DFT results

- BaCdO7V2 (Pnma): DFT (r2SCAN) energy spacing of the two uppermost valence bands 0.00 eV
- H6Mg2Na2Ni (Pnma): DFT (r2SCAN) energy spacing of the two uppermost valence bands 0.00 eV
- InMo2O8Rb (Pnma): DFT (r2SCAN) energy spacing of the two uppermost valence bands 0.00 eV
- BaLaON (Pmc21): DFT (r2SCAN) energy spacing of the two uppermost valence bands 0.09 eV
- LiThPdIn (F-43m): DFT (r2SCAN) energy spacing of the two uppermost valence bands 0.00 eV
- CaPdAs (Pnma): DFT (r2SCAN) energy spacing of the two uppermost valence bands 0.00 eV
- Ag2MgSe4Si (I-42m): r²SCAN+rVV10 energy spacing of the two uppermost valence bands 0.00 eV
- SrAg2GeO4 (I222): DFT (r2SCAN) energy spacing of the two uppermost valence bands 1.68 eV
- AlRb3S3 (C2/m): r²SCAN+rVV10 energy spacing of the two uppermost valence bands 0.01 eV
- Ba3TaAs3O (Pnma): r²SCAN+rVV10 energy spacing of the two uppermost valence bands 0.01 eV
- LaSe2 (Pma2): r²SCAN+rVV10 energy spacing of the two uppermost valence bands 0.00 eV
- CdGeSe4Tl2 (I-42m): r²SCAN+rVV10 energy spacing of the two uppermost valence bands 0.81 eV
- Na4PoSe (P4/mmm): r²SCAN+rVV10 energy spacing of the two uppermost valence bands 0.00 eV
- Hg2S2Zr (P-3m1): r²SCAN+rVV10 energy spacing of the two uppermost valence bands 0.96 eV
- AsCl4P3Sr8 (R-3m): r²SCAN+rVV10 energy spacing of the two uppermost valence bands 0.00 eV
- NiO2 (R-3m): r²SCAN+U+rVV10 energy spacing of the two uppermost valence bands 0.53 eV